Calculated properties

formula, space group, case, theory, lattice thermal conductivity within one 100 nm grain (a) [W/(m K)], lattice thermal conductivity within one 100 nm grain (b) [W/(m K)], lattice thermal conductivity within one 100 nm grain (c) [W/(m K)]
Gd2MoO3(SeO3)3, "P-1, triclinic", at a temperature of 600 K, DFT-r2SCAN, 1.7, 1.6, 1.3